Simulation summary

## orthorhombic TiPtZn (space group Cmcm, orthorhombic)
DFT (r2SCAN) results
interband imaginary permittivity ε″ at 3 eV: 12
interband imaginary permittivity ε″ at 5 eV: 13

## monoclinic Ir3Ge2P2 (space group P21/c, monoclinic)
DFT (r2SCAN) results
intraband plasma frequency: 3.16 eV
rms band velocity at the Fermi level: 4.25 ×10⁵ m/s
figure of merit ρ0λ: 22.2 ×10⁻¹⁶ Ω m²
lowest Drude plasma frequency: 2.45 eV
largest principal plasma frequency: 3.55 eV
resistivity–mean free path product along the best axis: 16.8 ×10⁻¹⁶ Ω m²

## rhombohedral K2BaBe2H8 (space group R-3m, rhombohedral)
DFT (r2SCAN) results
K 3p orbital occupancy per atom: 6.0
centre of gravity of the occupied K 3p states with respect to the top of the valence band: -12.27 eV
Ba 5p orbital occupancy per atom: 6.0
centre of gravity of the occupied Ba 5p states with respect to the top of the valence band: -10.94 eV
H 1s orbital occupancy per atom: 1.2
centre of gravity of the occupied H 1s states with respect to the top of the valence band: -1.28 eV

## orthorhombic Sr3Cu2Ga2 (space group Pbcm, orthorhombic)
DFT (r2SCAN) results
average volume per atom: 25.3 Å³/atom

## tetragonal Mg30ZnNbO32 (space group P4/mmm, tetragonal)
DFT (r2SCAN) results
shortest Mg–O bond length: 2.01 angstrom
shortest Zn–O bond length: 2.01 angstrom
shortest Nb–O bond length: 2.21 angstrom

## tetragonal La2PdCuAs2O2 (space group P-4m2, tetragonal)
DFT (r2SCAN) results
interband imaginary permittivity ε″ at 3 eV: 10
interband imaginary permittivity ε″ at 5 eV: 4.7

## Ca2Zn7 (space group R-3m)
DFT (r2SCAN) results
density of electronic states at εF: 0.31 per eV per atom

## hexagonal YPd2B (space group P6222, hexagonal)
DFT (r2SCAN) results
intraband plasma frequency: 1.60 eV
rms band velocity at the Fermi level: 2.63 ×10⁵ m/s
figure of merit ρ0λ: 57.6 ×10⁻¹⁶ Ω m²
lowest Drude plasma frequency: 1.26 eV
largest principal plasma frequency: 2.12 eV
resistivity–mean free path product along the best axis: 37.7 ×10⁻¹⁶ Ω m²

## CsInBr3 (space group P-1)
r2SCAN+rVV10 results
single-crystal elastic constant C11: 16.4 GPa
single-crystal elastic constant C12: 8.6 GPa
single-crystal elastic constant C13: 9.3 GPa
single-crystal elastic constant C22: 16.4 GPa
single-crystal elastic constant C23: 8.6 GPa
single-crystal elastic constant C33: 21.7 GPa

## rhombohedral Y2RuZn16 (space group R3m, rhombohedral)
DFT (r2SCAN) results
CIE L*: 82
a* value: 0.00
CIELAB b*: 4
chroma C*: 4

## monoclinic Hf2FeGe (space group P21/m, monoclinic)
DFT (r2SCAN) results
ΔHf: -0.43 eV per atom

## Lu15ScO24 (space group C2)
DFT (r2SCAN) results
mean Bader basin volume V_Bader of Lu: 12.2 Å^3
mean Bader basin volume V_Bader of Sc: 8.9 Å^3
mean Bader basin volume V_Bader of O: 14.9 Å^3